r²SCAN+rVV10 on r²SCAN geometries predicts that cleavage through a sheet of Se on Cu sites in the (100) plane of Cu in Fm-3m (3.92 Se per nm² or 1 per 4 primitive cells of the plane, neutral cell, cut between atomic planes 1.79 Å apart) (remark: the same calculation in r2SCAN missed its lab check) has an E$_{seg}$ per Se atom (bulk → relaxed cleavage surface, negative values weaken cohesion) of -1.91 eV and a relative change in relaxed work of separation with respect to the pure crystal of -29.4 %.